Compound & Space group & Case & Functional & Quadrupole coupling eQVzz/h of ⁶⁷Zn [MHz] & Net spin on the atom (in its Voronoi cell) [electrons] \\
\hline
wurtzite ZnO & P63mc & interstitial N, charge +1, spin 1, about Cs symmetry, nucleus: Zn with 3 O at 1.92 to 1.93 Å and 1 N at 2.07 Å, 2.07 Å from the atom with the most spin, mean of 2 alike & PBEsol on HSE06 geometries & 35.8 & 0.062 \\
IGZO (InGaZnO₄) & #10 & hydrogen–vacancy complex (Hᵢ–v_{In}), Ga and Zn ordered in rows, charge -1, spin 1/2, on the In site with 6 O at a mean 2.19 Å, about Cs symmetry, nucleus: Zn with 5 O at 1.97 to 2.20 Å, 2.02 Å from the atom with the most spin & PBEsol on HSE06 geometries & -12.9 & 0.046 \\